Compound	Case	Theory	Remark	log10 of the net rate per site in s⁻¹ at 150 °C, for this reaction in the absence of competing ones	log10 of the net rate per site in s⁻¹ at 250 °C, for this reaction in the absence of competing ones	log10 of the net rate per site in s⁻¹ at 350 °C, for this reaction in the absence of competing ones
amorphous SiO2 with 4.1 OH per nm²	reaction [C2H3O2]* + CoCp2 → C5H5* + [C2H3O2]Co(C5H5) (CoCp2 = bis(cyclopentadienyl)cobalt) at a full inhibitor layer of acetic acid (bound by AcOH + OH* → C2H3O2* + H2O; 3.4 per nm²), 1.45 nm² cell, gas at 10 Pa	transition-state theory on rev-vdW-DF2//r2SCAN+rVV10	not checked against measurements; a higher saddle may lie on the way; from a constrained structure, not a true saddle; one patch of a glass that a learned potential made; the slab has a lower form; with estimated vibrations	-14.1	-11.7	-10.0